Computed values

When the (331) surface of ZrVTc2 (space group Fm-3m) is calculated with DFT (r2SCAN), the surface energy is 2.73 J/m2.

We ran DFT (r2SCAN) on a (111)-oriented Rh surface and found that its adsorption energy of H by r2SCAN is -0.60 eV, its adsorption energy of S by r2SCAN is -2.39 eV and its adsorption energy of H less that of S by r2SCAN is 1.79 eV.

When interstitial Co in Ag3Cu3P2S8 (space group P1) is calculated with the study of a defect (r²SCAN, against HSE06's band edges), the defect's formation energy in mid-gap, under the growth that favours it is 2.19 eV and the interstitial's formation energy in mid-gap, from its element is 1.26 eV.

We ran the study of a defect (r²SCAN, against HSE06's band edges) on titanium on the bismuth site (Ti(Bi)) in Bi2(SeO3)2(SeO4) (space group #15) and found that its defect's formation energy in mid-gap, under the growth that favours it is 1.20 eV.